Simulation summary

HF-mediated oxidation of the Si-Si linkage of cluster SiH(OH)2-SiH3 (silicon model) by peracetic acid in H2O, microsolvated with 3 more H2O, 1 mol/L etchant, pre-formed etchant complex, alternative route, oxidation in several steps / PBE0-D3(BJ)/SMD//B3LYP-D4 (remark: this method missed its lab check) / Gibbs energy of activation at 25 °C taken as the largest increase from the reactants or any preceding minimum 63.2 kJ mol⁻¹
the aqueous cleavage of the Mo-O bond of MoO2(OH)-OMoO2OH (a cluster model of MoO3) by F⁻, 6 further explicit waters, etchant at 1 mol/L, a path on which the metal first binds the new group / LC-ωPBE-D3(BJ)/SMD//B3LYP-D4 (remark: this method missed its lab check; rough, as its top isn't a saddle; the metal has fewer neighbors than in many solids, so may react far more easily than its film; the metal may hold too few waters; ωB97M-V's barriers on metals are below measured ones; forms with a further bridge, which can be much lower, were left out) / Gibbs energy of activation at 25 °C taken as the largest increase from the reactants or any preceding minimum 37.5 kJ mol⁻¹ / lg(k/s⁻¹) per bond from Eyring theory at 25 °C and c(etchant) = 1 mol/L 6.2
the aqueous oxidation of the Si-Ge bond of SiH2F-GeH3 (a cluster model of SiGe) by HO2⁻, 3 further explicit waters, etchant at 1 mol/L, an alternative to the lowest path found, multistep oxidation / ωB97M-V/SMD//B3LYP-D4 (remark: this method missed its lab check; rough, as a constrained structure stands in for a saddle; ωB97M-V's barriers for Ge and SiGe are far above those from measured etch rates) / Gibbs energy of activation at 25 °C taken as the largest increase from the reactants or any preceding minimum 36.7 kJ mol⁻¹
HF-mediated splitting of the Ga–O bond in the Ga(OH)2(H2O)-OSi(OH)3 cluster model of gallium silicate in aqueous media, 3 additional explicit waters, etchant concentration 1 mol/L, via initial coordination of the entering group to the metal / LC-ωPBE-D3(BJ)/SMD//B3LYP-D4 (remark: this method missed its lab check; the metal has fewer neighbors than in many solids, so may react far more easily than its film; the metal may hold too few waters; ωB97M-V's barriers on metals are below measured ones; forms with a further bridge, which can be much lower, were left out) / Gibbs energy of activation at 25 °C taken as the largest increase from the reactants or any preceding minimum 33.8 kJ mol⁻¹ / lg(k/s⁻¹) per bond from Eyring theory at 25 °C and c(etchant) = 1 mol/L 6.9
the aqueous cleavage of the Si-N bond of Si(CH3)(NH2)2-NHSiH3 (a cluster model of SiCN) by H2F3⁻, 3 further explicit waters, etchant at 1 mol/L, associative path / LC-ωPBE-D3(BJ)/SMD//B3LYP-D4 (remark: this method missed its lab check; probably overstates the barrier, as another protonated group would leave first; ωB97M-V's Si-N barriers are far below those from measured etch rates) / Gibbs energy of activation at 25 °C taken as the largest increase from the reactants or any preceding minimum 39.4 kJ mol⁻¹ / lg(k/s⁻¹) per bond from Eyring theory at 25 °C and c(etchant) = 1 mol/L 5.9
aqueous-phase hydrolysis of the In-N linkage by H3O⁺ in the In(OH)2(H2O)-NH2 cluster representing InN, 3 extra explicit H2O, [etchant] = 1 M, hydrolysis pathway / r²SCAN-D4/SMD//B3LYP-D4 (remark: this method missed its lab check; the metal has fewer neighbors than in many solids, so may react far more easily than its film; the metal may hold too few waters; ωB97M-V's barriers on metals are below measured ones) / Gibbs energy of activation at 25 °C taken as the largest increase from the reactants or any preceding minimum 57.9 kJ mol⁻¹ / lg(k/s⁻¹) per bond from Eyring theory at 25 °C and c(etchant) = 1 mol/L 2.7
aqueous oxidation of the Si-H bond of Si-H at a corner of a ten-atom cage cut from silicon and capped with H, as on a (111) face (a cluster model of silicon) by peracetic acid with HF, concerted oxidation pathway, 3 extra explicit waters, 1 mol L⁻¹ pre-associated etchant / LC-ωPBE-D3(BJ)/SMD//B3LYP-D4 (remark: this method missed its lab check) / Gibbs energy of activation at 25 °C taken as the largest increase from the reactants or any preceding minimum 153.6 kJ mol⁻¹ / log10 of the reaction rate per bond in 1/s from the Eyring equation at 25 °C with the preassociated etchant complex at 1 M -14.1
Si–Si bond rupture in aqueous medium with F⁻ as the etching species (silicon represented by the cluster Si(SiH3)(OH)2–SiH3), 1 extra explicit H2O, etchant concentration 1 mol/L, stepwise via adduct / PBE0-D3(BJ)/SMD//B3LYP-D4 (remark: this method missed its lab check; with so few waters the barrier may be far off) / Gibbs energy of activation at 25 °C taken as the largest increase from the reactants or any preceding minimum 28.4 kJ mol⁻¹ / lg(k/s⁻¹) per bond from Eyring theory at 25 °C and c(etchant) = 1 mol/L 7.8
wet-etch step in which water, helped by HF, breaks the Si-O bond of Si(OH)3-OH in aqueous solution, 3 additional explicit H₂O, etchant at 1 mol L⁻¹, associative reaction path / ωB97M-V/C-PCM//B3LYP-D4 (remark: this method missed its lab check) / Gibbs energy of activation at 25 °C taken as the largest increase from the reactants or any preceding minimum 85.7 kJ mol⁻¹ / lg(k/s⁻¹) per bond from Eyring theory at 25 °C and c(etchant) = 1 mol/L -2.2
the aqueous cleavage of the Hf-O bond of Hf(OH)3-OHf(OH)3 (a cluster model of HfO2) by water, 6 further explicit waters, in pure water, hydrolysis / LC-ωPBE-D3(BJ)/SMD//B3LYP-D4 (remark: this method missed its lab check; the metal has fewer neighbors than in many solids, so may react far more easily than its film; the metal may hold too few waters; ωB97M-V's barriers on metals are below measured ones; forms with a further bridge, which can be much lower, were left out) / Gibbs energy of activation at 25 °C taken as the largest increase from the reactants or any preceding minimum 53.8 kJ mol⁻¹ / per-bond log10 TST rate (rate in s⁻¹) in water alone at T = 25 °C 3.4
H3O⁺-promoted hydrolysis of the Si–N bond of the Si3N4 model cluster SiF3-NHSiH3 in water, 4 additional explicit H₂O, etchant at 1 mol L⁻¹, associative reaction path / ωB97M-V/SMD//B3LYP-D4 (remark: this method missed its lab check; probably too high, as the hydronium must stay beside the bond; ωB97M-V's Si-N barriers are far below those from measured etch rates) / Gibbs energy of activation at 25 °C taken as the largest increase from the reactants or any preceding minimum 38.3 kJ mol⁻¹ / lg(k/s⁻¹) per bond from Eyring theory at 25 °C and c(etchant) = 1 mol/L 6.1 / decimal logarithm of the second-order Eyring rate coefficient per bond in dm³ mol⁻¹ s⁻¹ at 25 °C and infinite dilution 6.1
aqueous cleavage of the Sn-O bond of Sn(CH3)(OH)2-OSn(OH)2CH3 (a cluster model of a tin-oxo resist) by HF with H3O⁺, 3 extra explicit H2O, [preassociated etchant] = 1 M, via initial coordination of the entering group to the metal / ωB97M-V/SMD//B3LYP-D4 (remark: this method missed its lab check; the metal has fewer neighbors than in many solids, so may react far more easily than its film; the metal may hold too few waters; ωB97M-V's barriers on metals are below measured ones; forms with a further bridge, which can be much lower, were left out) / Gibbs energy of activation at 25 °C taken as the largest increase from the reactants or any preceding minimum 33.9 kJ mol⁻¹ / log10 of the reaction rate per bond in 1/s from the Eyring equation at 25 °C with the preassociated etchant complex at 1 M 6.9
Si-O bond breaking by OH⁻(aq) in SiO2 modeled as a SiF3-OSi(OH)3 cluster, 2 additional explicit H₂O, etchant at 1 mol L⁻¹, associative reaction path / ωB97M-V/SMD//B3LYP-D4 (remark: this method missed its lab check) / Gibbs energy of activation at 25 °C taken as the largest increase from the reactants or any preceding minimum 73.8 kJ mol⁻¹ / lg(k/s⁻¹) per bond from Eyring theory at 25 °C and c(etchant) = 1 mol/L -0.1
W-O bond breaking by Cl⁻(aq) in WO3 modeled as a WO2(OH)-OWO2OH cluster, 3 additional explicit waters, etchant concentration 1 mol/L, via initial coordination of the entering group to the metal / ωB97M-V/SMD//B3LYP-D4 (remark: this method missed its lab check; rough, as its top isn't a saddle; the metal has fewer neighbors than in many solids, so may react far more easily than its film; the metal may hold too few waters; ωB97M-V's barriers on metals are below measured ones; forms with a further bridge, which can be much lower, were left out) / Gibbs energy of activation at 25 °C taken as the largest increase from the reactants or any preceding minimum 43.0 kJ mol⁻¹ / lg(k/s⁻¹) per bond from Eyring theory at 25 °C and c(etchant) = 1 mol/L 5.3
cleavage of the W–O bond by HF in water for the WO2(OH)-OWO2OH cluster model of WO3, 4 additional explicit waters, etchant concentration 1 mol/L, via initial coordination of the entering group to the metal / PBE0-D3(BJ)/SMD//B3LYP-D4 (remark: this method missed its lab check; the metal has fewer neighbors than in many solids, so may react far more easily than its film; the metal may hold too few waters; ωB97M-V's barriers on metals are below measured ones; forms with a further bridge, which can be much lower, were left out) / Gibbs energy of activation at 25 °C taken as the largest increase from the reactants or any preceding minimum 50.4 kJ mol⁻¹ / lg(k/s⁻¹) per bond from Eyring theory at 25 °C and c(etchant) = 1 mol/L 4.0
the aqueous cleavage of the Si-Si bond of SiF3-SiH3 (a cluster model of silicon) by water (helped by NH3), 3 further explicit waters, etchant at 1 mol/L, an alternative to the lowest path found, associative path / ωB97M-V/C-PCM//B3LYP-D4 (remark: this method missed its lab check) / Gibbs energy of activation at 25 °C taken as the largest increase from the reactants or any preceding minimum 74.1 kJ mol⁻¹